wurtzite AlN, Mg dopant on an Al site complexed with a Be dopant on an Al site, charge -1, spin 1/2, about Cs symmetry, nucleus: N with 3 Al at 1.84 to 1.87 Å and 1 Mg at 2.01 Å, 3.38 Å from the atom with the most spin, mean of 2 alike / HSE06 (remark: the sign means little, as η is near 1) / quadrupole coupling eQVzz/h of ¹⁴N: -0.48 MHz / field-gradient asymmetry η: 0.90